DFT results

Within r2SCAN, Ba2TiO3F2 [P4/nmm] is found to have a formation enthalpy of -3.67 eV/atom.
Within PBEsol, CoGaAl intermetallic [P42/mmc] is found to have a formation enthalpy of -0.37 eV/atom.
Within optPBE-vdW, Pt4VSe8Te2 [P3m1] is found to have a formation enthalpy of -0.37 eV/atom.
Mg7PbS6Se2 [P3m1] was studied in SevenNet-l3i5 (machine-learned potential), where its formation enthalpy equals -1.23 eV/atom.
Pb3SeO6 [R-3] was studied in PBEsol, where its formation enthalpy equals -0.99 eV/atom.
Zr2HfS3Se3 [R3] was studied in PET-MAD-S 1.6+D3(BJ) (machine-learned potential), where its formation enthalpy equals -1.73 eV/atom.
MgTiCuGa intermetallic [Pmmm] was studied in RPA@r2SCAN (remark: doubtful: it includes the strain energy of another functional's geometry), where its formation enthalpy equals -0.22 eV/atom.
corundum-type vanadium trioxide [R-3c] was studied in r2SCAN, where its formation enthalpy equals -2.68 eV/atom. In experiments on it, the formation enthalpy is -1218.8 kJ/mol, or -2.5264 eV/atom (hexagonal, 298 K).
Zr6RuS [P-1] was studied in HSE06, where its formation enthalpy equals -0.56 eV/atom.
the yttrium silver oxide YAgO2 [P63/mmc] was studied in LDA, where its formation enthalpy equals -2.59 eV/atom.
Within PBEsol, Fe3GaAl2 [P4/mmm] is found to have a formation enthalpy of -0.29 eV/atom.
Al7PSb6 [I-4m2] was studied in MACE-MPA-0 (machine-learned potential), where its formation enthalpy equals -0.20 eV/atom.